Simulation summary

## In2SeTe (Cm, monoclinic)
PBE+D3(BJ) results
remark: doubtful
electron effective mass: 0.13 m_e

## rock-salt BrNa (Fm-3m, cubic), at 3 GPa
RPBE results
electron effective mass: 0.33 m_e

## LaO6Sc2Y (I-42m, tetragonal)
DFT-PBEsol results
electron effective mass: 0.99 m_e

## LaYGa2O6 (P4/mmm), at 12 GPa
DFT-PBE results
electron effective mass: 0.54 m_e

## NbO4Sc (Cmmm, orthorhombic), +6.75% shear strain between [001] and [100]
DFT-PBEsol results
electron effective mass: 0.83 m_e

## Cd3Te4Zn (Cm, monoclinic), +3% biaxial strain in the (001) plane, other dimensions held
DFT-r2SCAN results
electron effective mass: 0.09 m_e

## Ge2O6TiZr (P4mm, tetragonal)
DFT (LDA) results
electron effective mass: 0.43 m_e

## LaOS (Cmce, orthorhombic), -1.5% uniaxial strain along [100]
PBEsol+D3(BJ) results
electron effective mass: 0.63 m_e

## CuTaS3 (Pnma)
optB88-vdW results
electron effective mass: 0.85 m_e

## Pb3Zr2TiO9 (Amm2)
PBE+U results
electron effective mass: 0.33 m_e

## Cl6NaRb2Sb (Fm-3m, cubic)
DFT-r2SCAN results
electron effective mass: 0.59 m_e

## chalcopyrite CuGaS2
DFT (LDA) results
electron effective mass: 0.09 m_e
measured: electron mass 0.13 m_e (phase-shift-difference)

## O8Si3Sn (C2, monoclinic), at 9 GPa
DFT-PBEsol results
electron effective mass: 0.52 m_e

## PS4Sc (I-4, tetragonal)
DFT-PBE results
electron effective mass: 1.23 m_e

## SeSn2Te, ultrathin sheet, +3% biaxial strain in its plane
DFT-PBE results
electron effective mass: 0.12 m_e

## Ta2O5 (Cm), +4.5% shear strain between [010] and [001]
DFT-r2SCAN results
electron effective mass: 2.55 m_e

## Al2BN3 (P63mc), at 8 GPa
GLLB-SC results
remark: doubtful
electron effective mass: 0.39 m_e

## GeO8SiSn2 (Pmmm, orthorhombic), +0.5% uniaxial strain along [100]
r2SCAN+D3(BJ) results
electron effective mass: 0.25 m_e

## SSe7W4 (Pm, monoclinic), +1% biaxial strain in the (001) plane, other dimensions held
GFN1-xTB (tight binding) results
remark: doubtful
electron effective mass: 0.65 m_e

## AlAs2Ga2P (P3m1, trigonal)
DFT-PBEsol results
electron effective mass: 0.08 m_e

## O2Si (Cc, monoclinic), at 6 GPa
PBE+D3(BJ) results
electron effective mass: 0.51 m_e
measured: O2Si (amorphous): electron mass 0.5 m_e (film, tunnelling effective mass, thermally grown thin oxide, Fowler-Nordheim tunnelling)

## MgTiO3 (Imma)
DFT-PBEsol results
remark: doubtful
electron effective mass: 0.86 m_e

## BaO6SnTi2 (P4/mmm, tetragonal)
DFT-r2SCAN results
remark: doubtful
electron effective mass: 0.67 m_e

## Ge5N8Si (F-43m, cubic), -3% biaxial strain in the (001) plane
PBE+D2 results
electron effective mass: 0.37 m_e